Q: What does DFT (PBEsol) give for a neutral W vacancy in WPt6Zn (P4/mmm) (32-atom cell, from the pure elements)?
A: The defect formation energy is 1.2 eV.

Task: estimate the hybrid DFT (HSE06) result for a neutral As-on-Zn antisite (As(Zn)) in trigonal LaAuZnAs₂ (P3m1, trigonal) (vs. pure elements, 45 atoms/cell) (remark: doubtful: it includes the strain energy of another functional's geometry).
Answer: defect formation energy 2.1 eV

Q: What does SG4 give for a neutral Al vacancy (V(Al)) (site 3 of 3) in monoclinic ordered Ga₀.₆₂₅Al₀.₃₇₅As₀.₅Sb₀.₅ (Cm, monoclinic) (vs. pure elements, 32 atoms/cell) (remark: doubtful: it includes the strain energy of another functional's geometry)?
A: The defect formation energy is 2.6 eV.

Q: What does DFT (LDA) give for a neutral Sb vacancy (site 2 of 3) in B6P2AsSb3 (P3m1) (48-atom cell, from the pure elements) (remark: doubtful: it includes the strain energy of another functional's geometry)?
A: The defect formation energy is 4.7 eV.

Task: estimate the PET-OMat-S (machine-learned potential) result for a neutral Mn vacancy in YMnSi (Pnma) (24-atom cell, from the pure elements).
Answer: defect formation energy 1.0 eV

Q: What does MS1 give for a neutral O vacancy (site 1 of 3) in Mg2CdO3 (Cc) (36-atom cell, from the pure elements) (remark: doubtful: it includes the strain energy of another functional's geometry)?
A: The defect formation energy is 3.7 eV.

Q: What does hybrid DFT (HSE06) give for a neutral La-on-Al antisite (La(Al)) (4-fold site) in tetragonal La₂Pt₄Al₃Sn (P4̄m2, tetragonal) (vs. pure elements, 30 atoms/cell) (remark: doubtful: it includes the strain energy of another functional's geometry)?
A: The defect formation energy is 0.9 eV.

Q: What does MS1 give for a neutral Ti-on-Ga antisite (Ti(Ga)) in orthorhombic Ti₃GaC (Cmmm, orthorhombic) (vs. pure elements, 30 atoms/cell) (remark: doubtful: it includes the strain energy of another functional's geometry)?
A: The defect formation energy is 1.2 eV.

Q: What does DFT (r2SCAN) give for a neutral Ge-on-Sn antisite (Ge(Sn)) (4-fold site) in tetragonal ordered LaIr₂Sn₁.₅Ge₀.₅ (P4̄m2, tetragonal) (vs. pure elements, 30 atoms/cell)?
A: The defect formation energy is -0.6 eV.

Task: estimate the r²SCAN+SOC result for a neutral Mo vacancy in Mo6IrCu (Pm-3) (32-atom cell, from the pure elements) (remark: doubtful: it includes the strain energy of another functional's geometry).
Answer: defect formation energy 2.4 eV

Q: What does vdW-DF-cx give for a neutral Cd vacancy (V(Cd)) in monoclinic CsLiCdO₂ (C2/m, monoclinic) (vs. pure elements, 30 atoms/cell) (remark: doubtful: it includes the strain energy of another functional's geometry)?
A: The defect formation energy is 4.0 eV.

Q: What does PET-MAD-S 1.6 (machine-learned potential) give for a neutral Zn vacancy (site 1 of 5) in Cd2HgZn5S8 (P1) (32-atom cell, from the pure elements)?
A: The defect formation energy is 4.4 eV.

Task: estimate the SG4 result for a neutral C interstitial in Ba8Bi5Te (I-4) (28-atom cell, from the pure elements) (remark: doubtful: it includes the strain energy of another functional's geometry).
Answer: defect formation energy 3.3 eV

Task: estimate the DFT (r2SCAN) result for a neutral N vacancy (site 1 of 5) in Al2B4N5As (Cm) (24-atom cell, from the pure elements).
Answer: defect formation energy 4.0 eV

Q: What does TM give for a neutral Y vacancy (V(Y)) (site 1 of 2) in tetragonal Y₃Pd₁₂Ag (P4/mmm, tetragonal) (vs. pure elements, 32 atoms/cell) (remark: doubtful: it includes the strain energy of another functional's geometry)?
A: The defect formation energy is 5.6 eV.

Task: estimate the PET-MAD-S 1.6 (machine-learned potential) result for a neutral Pb-on-S antisite (Pb(S)) in monoclinic Pb₆S₂SeTe₃ (C2/m, monoclinic) (vs. pure elements, 36 atoms/cell).
Answer: defect formation energy 2.4 eV